First-principles data

Within BEEF-vdW, the (110) surface of ZrTa3Ga2 in Fmm2 (6.7 Å film) is found to have a density of states within about 0.2 eV of the Fermi level of 0.952 states/eV per atom. In_Sb (q = 0) in Ti4InSbN2 in P-6m2 (periodic cell with 32 atoms) was studied in r²SCAN+D3(BJ), where its density of states within about 0.4 eV of the Fermi level equals 0.590 states/eV per atom. Al_Ge in YPdZnGe2 in I-4m2 (1/10 substitution) was studied in r²SCAN+D3(BJ), where its substitution energy equals -0.15 eV. the FeCo5Ni2(100) surface in I4/mmm (film thickness 5.2 Å) was studied in DFT (PBEsol), where its surface energy equals 2.90 J/m2. Within optB86b-vdW, Al_Ni in NiBiTe in Pmn21 (1/8 substitution) is found to have a density of states within about 0.4 eV of the Fermi level of 0.491 states/eV per atom. Within MACE-MPA-0 (machine-learned potential), Mn2GaGe in I4mm is found to have a shear modulus (Hill average) of 63.18 GPa, a Young's modulus (Hill average) of 157.8 GPa, an elastic constant C11 of 172.7 GPa, an elastic constant C12 of 35.04 GPa, an elastic constant C13 of 87.47 GPa and an elastic constant C33 of 203.1 GPa. Within HSE06 hybrid DFT, the ZrCoC(10-10) surface in P-62m (film thickness 15.4 Å) is found to have a calculated band gap of 0.00 eV. Within DFT (PBEsol), Pb6S2Te3Se in Cm is found to have a shear modulus (Hill average) of 28.34 GPa, a Young's modulus (Hill average) of 71.59 GPa, a highest zone-centre vibration of the computed cell of 182.8 cm⁻¹, an energy of mixing from Pb3STe2 and Pb3SSe2 in the P-3m1 structure of 5.136 meV/atom, a Poisson's ratio (Hill average) of 0.263 and a longitudinal speed of sound in a polycrystal of 3.276 km/s.